Computed values

Mg4TiZn5 (P4/mmm)
functional: r²SCAN
Bader partial charge averaged over Mg sites: 1.53 e
Bader partial charge averaged over Ti sites: 1.03 e
Bader partial charge averaged over Zn sites: -1.43 e

Sc6RuSn2 (P-62m)
functional: r²SCAN
Bader partial charge averaged over Sc sites: 1.38 e
Bader partial charge averaged over Ru sites: -3.66 e
Bader partial charge averaged over Sn sites: -2.32 e

ScNi2In (P63/mmc)
functional: r²SCAN
Bader partial charge averaged over Sc sites: 1.51 e
Bader partial charge averaged over Ni sites: -0.74 e
Bader partial charge averaged over In sites: -0.02 e

KY(SO4)2 (P-3)
functional: r²SCAN
Bader partial charge averaged over K sites: 0.92 e
Bader partial charge averaged over Y sites: 2.38 e
Bader partial charge averaged over S sites: 4.11 e
Bader partial charge averaged over O sites: -1.44 e

Tl3NpSe4 (C2/c)
functional: r²SCAN+rVV10
Bader partial charge averaged over Tl sites: 0.58 e
Bader partial charge averaged over Np sites: 1.88 e
Bader partial charge averaged over Se sites: -0.91 e

K3Ca2VF9 (P-3m1)
functional: r²SCAN+U
Bader partial charge averaged over K sites: 0.91 e
Bader partial charge averaged over Ca sites: 1.65 e
Bader partial charge averaged over V sites: 1.61 e
Bader partial charge averaged over F sites: -0.85 e

MnAlCr2Se6 (R3)
functional: r²SCAN
Bader partial charge averaged over Mn sites: 1.20 e
Bader partial charge averaged over Al sites: 2.21 e
Bader partial charge averaged over Cr sites: 1.26 e
Bader partial charge averaged over Se sites: -0.99 e

TiPt4In (Cmcm)
functional: r²SCAN
Bader partial charge averaged over Ti sites: 1.69 e
Bader partial charge averaged over Pt sites: -0.65 e
Bader partial charge averaged over In sites: 0.90 e

BaZrSi3O9 (P-6c2)
functional: r²SCAN
Bader partial charge averaged over Ba sites: 1.71 e
Bader partial charge averaged over Zr sites: 2.78 e
Bader partial charge averaged over Si sites: 3.33 e
Bader partial charge averaged over O sites: -1.61 e

PrCo(CN)6 (P63/mmc)
functional: r²SCAN
Bader partial charge averaged over Pr sites: 2.37 e
Bader partial charge averaged over Co sites: 1.02 e
Bader partial charge averaged over C sites: 0.94 e
Bader partial charge averaged over N sites: -1.51 e

Ba4CaMg (P4/mmm)
functional: r²SCAN
Bader partial charge averaged over Ba sites: 0.48 e
Bader partial charge averaged over Ca sites: -0.68 e
Bader partial charge averaged over Mg sites: -1.25 e

Mn4Co8Ga3Ge (R-3m)
functional: r²SCAN
Bader partial charge averaged over Mn sites: 0.55 e
Bader partial charge averaged over Co sites: -0.35 e
Bader partial charge averaged over Ga sites: 0.21 e
Bader partial charge averaged over Ge sites: -0.06 e

Zr3Cu2Zn (Cmmm)
functional: r²SCAN
Bader partial charge averaged over Zr sites: 1.21 e
Bader partial charge averaged over Cu sites: -1.29 e
Bader partial charge averaged over Zn sites: -1.06 e

K3Np2PuTe6 (C2/m)
functional: r²SCAN+rVV10
Bader partial charge averaged over K sites: 0.79 e
Bader partial charge averaged over Np sites: 1.69 e
Bader partial charge averaged over Pu sites: 1.60 e
Bader partial charge averaged over Te sites: -1.23 e

Ca3MgRh8 (R3m)
functional: r²SCAN
Bader partial charge averaged over Ca sites: 1.34 e
Bader partial charge averaged over Mg sites: 1.60 e
Bader partial charge averaged over Rh sites: -0.70 e

Ca2Ni2RhGe2 (Pmma)
functional: r²SCAN
Bader partial charge averaged over Ca sites: 1.37 e
Bader partial charge averaged over Ni sites: -0.41 e
Bader partial charge averaged over Rh sites: -0.72 e
Bader partial charge averaged over Ge sites: -0.60 e

C14H18Cl2N6O6 (P-1)
functional: r²SCAN+rVV10
Bader partial charge averaged over C sites: 0.82 e
Bader partial charge averaged over H sites: 0.23 e
Bader partial charge averaged over O sites: -1.22 e
Bader partial charge averaged over N sites: -1.32 e
Bader partial charge averaged over Cl sites: -0.23 e

C30H26N4S4 (P-1)
functional: r²SCAN+rVV10
Bader partial charge averaged over C sites: 0.10 e
Bader partial charge averaged over H sites: 0.07 e
Bader partial charge averaged over N sites: -1.30 e
Bader partial charge averaged over S sites: 0.06 e

MgZrO3 (R-3)
functional: r²SCAN
Bader partial charge averaged over Mg sites: 1.77 e
Bader partial charge averaged over Zr sites: 2.61 e
Bader partial charge averaged over O sites: -1.46 e

BiIr4S8 (C2/m)
functional: r²SCAN
Bader partial charge averaged over Bi sites: 0.94 e
Bader partial charge averaged over Ir sites: 0.61 e
Bader partial charge averaged over S sites: -0.42 e

PbHgMnCl6 (P-31c)
functional: r²SCAN+U+rVV10
Bader partial charge averaged over Pb sites: 1.37 e
Bader partial charge averaged over Hg sites: 0.98 e
Bader partial charge averaged over Mn sites: 1.47 e
Bader partial charge averaged over Cl sites: -0.64 e

ScGa6Al (P4/mmm)
functional: r²SCAN
Bader partial charge averaged over Sc sites: 1.43 e
Bader partial charge averaged over Ga sites: -0.37 e
Bader partial charge averaged over Al sites: 0.81 e

TiSn2O4 (P42/mbc)
functional: r²SCAN
Bader partial charge averaged over Ti sites: 2.32 e
Bader partial charge averaged over Sn sites: 1.41 e
Bader partial charge averaged over O sites: -1.29 e

PdPt4S8 (R-3m)
functional: r²SCAN
Bader partial charge averaged over Pd sites: 0.36 e
Bader partial charge averaged over Pt sites: 0.51 e
Bader partial charge averaged over S sites: -0.30 e